Q: What does N12 give for cubic antiperovskite SnBa<sub>3</sub>O (2 GPa)?
A: The calculated band gap is 0.00 eV.

Q: What does HSE06+D3 give for PS<sub>2</sub> (space group C2, #5)?
A: The calculated band gap is 2.96 eV.

As measured, ZrSiO4 (phase not stated) at ambient pressure has a band gap of 6.5 eV.
Q: What does HSE06 give for reidite (ZrSiO<sub>4</sub>) (space group I4<sub>1</sub>/a, #88) (12 GPa)?
A: The calculated band gap is 6.25 eV.

Measurements on TiO2 (P42/mnm) find a band gap of 3.0 eV (rutile, direct).
Task: estimate the LDA result for rutile TiO<sub>2</sub> (space group P4<sub>2</sub>/mnm, #136).
Answer: calculated band gap 1.77 eV

Q: What does LDA give for Ca2ScAgTe4 (space group P2/m) (remark: doubtful: the gap is so narrow that the bands may be crossed or inverted)?
A: The calculated band gap is 0.13 eV.

Q: What does WC give for AlIn<sub>3</sub>P<sub>3</sub>As (space group P3m1, #156) (-0.75% equibiaxial strain in (0001))?
A: The calculated band gap is 0.50 eV.

Q: What does HSE06+D3(BJ) give for W3MoSe8 (space group P-6m2)?
A: The calculated band gap is 1.41 eV.

Task: estimate the HSE06 result for Sr4Ca2SnGeSe8 (space group C2/m).
Answer: calculated band gap 2.29 eV